At the vdW-DF-cx level, Ti6C5N (P-3m1, #164) shows a DOS near E_F (about ±0.4 eV) of 0.205 states/eV per atom.
According to PBE0@PBE, Sr2ZrSnO6 (P4/mmm, #123) has a calculated E_g of 4.71 eV.
According to LDA, AsS (Fm-3m) has a calculated E_g of 0.00 eV. As measured, AsS (realgar, P21/c) has a band gap of 2.5 eV.
According to GGA-PBE, Ba2Si (Fm-3m, #225) ((001) biaxial strain, ε = -1.5%) has a volume of 41.7 Å³/atom.
At the GGA-PBE level, double perovskite Cs2CuInBr6 shows a volume of 32.8 Å³/atom.
At the GGA-PBE level, Co6GeSi5 (Pmm2, #25) shows a DOS near E_F (about ±0.4 eV) of 0.698 states/eV per atom, a spin polarization near E_F of -4.99 % and a largest atomic spin magnetic moment of 0.402 Bohr magnetons.
According to PET-MAD-S 1.6 (machine-learned potential), W2MoS9 (Cmmm, #65) has a Hill-averaged shear modulus G_H of 37.66 GPa, a Young's modulus (Voigt–Reuss–Hill average) of 97.37 GPa, an isotropic Poisson ratio (VRH) of 0.293, a longitudinal sound velocity v_l (polycrystalline) of 5.801 km s⁻¹, a transverse sound velocity v_t of the polycrystalline aggregate of 3.141 km s⁻¹ and a Debye temperature from elastic constants of 346.7 K.
According to HSE06@PBE, a two-dimensional crystal of InS (using the InSe cell parameters) has a calculated E_g (direct) of 1.806 eV.
At the LAK level, MnBi2Te4 (R-3m, #166) shows a net magnetization of 0.71 μ_B/atom.
According to GGA-PBEsol, VNbO4 (I-4m2, #119) ((001) biaxial strain, ε = +1%) has a unit cell dimension a of 3.895 Å, a lattice constant c of 9.449 Å, a mass density of 4.814 g/cm³, a mean NN distance of 1.980 Å, a shortest V–X distance (X in the first shell) of 1.981 Å and a longest center-to-vertex distance in the V coordination polyhedron of 2.011 Å.
According to GGA-PBEsol, ScZrH4 (R-3m) has an E_f of -0.73 eV per atom.
According to GGA-PBEsol, ordered Na0.5Li0.5Ta0.5Nb0.5O3 (R3, #146) has a hole effective mass m_h* harmonically averaged over directions of 2.599 m_0.
According to r²SCAN, Fe5Pt2Ni3 (P4/mmm, #123) ((001) biaxial strain, ε = +1%) has a DOS near E_F (about ±0.2 eV) of 0.677 states/eV per atom, a spin polarization near E_F of -56.62 % and a largest atomic spin magnetic moment of 3.106 Bohr magnetons.
At the GGA-PBE level, Nb2Ni3Ge (P63/mmc, #194) shows a unit cell dimension a of 4.905 Å and a lattice constant c of 7.815 Å.
At the GGA-PBE level, SbAgSn2Al2 (P-6m2) shows a unit cell dimension a of 4.981 Å, a lattice constant c of 6.438 Å, a mass density of 6.254 g/cm³, a mean NN distance of 2.920 Å, a shortest Sb–X distance (X in the first shell) of 2.876 Å and a longest center-to-vertex distance in the Sb coordination polyhedron of 3.348 Å.
At the PET-OMat-S (machine-learned potential) level, FeMnNi (Fmm2) shows a bulk elastic modulus of 102 GPa.
At the HSE06@PBE level, KBiO2 (R-3m, #166) (at 5 GPa) shows a calculated E_g of 1.93 eV.
According to PET-MAD-S 1.6+D3(BJ) (machine-learned potential), ordered In0.625Ga0.375Se0.75S0.25 (P3m1, #156) has a softest optical mode frequency at q = 0 (negative if unstable) of 12.68 cm-1.
According to r²SCAN, NaGa4 (I4/mmm, #139) has a softest optical mode frequency at q = 0 (negative if unstable) of 59.63 cm-1.
According to GGA-PBEsol, ThCoAl4 (Cmcm, #63) has an E_f of -0.50 eV per atom.
According to LDA, TmAgGe (P-62m, #189) (-4.5% biaxial strain parallel to (0001), zero out-of-plane strain) has a mean NN distance of 2.645 Å, a shortest Ge–X distance (X in the first shell) of 2.545 Å and a longest center-to-vertex distance in the Ge coordination polyhedron of 2.869 Å.
At the r²SCAN level, Sn2Pb3Si3 (P3m1, #156) shows a DOS near E_F (about ±0.2 eV) of 0.427 states/eV per atom.
According to mBJ, BaPbZr2O6 (P4/mmm, #123) (remark: doubtful) has an electron effective mass of 0.70 m_0.
At the r²SCAN level, KLaZr2O6 (I-42m, #121) (+2.4% biaxial strain parallel to (001), zero out-of-plane strain) shows a hole effective mass m_h* harmonically averaged over directions of 1.417 m_0 and a mean in-plane normal stress in the tension-positive convention of 7.871 GPa.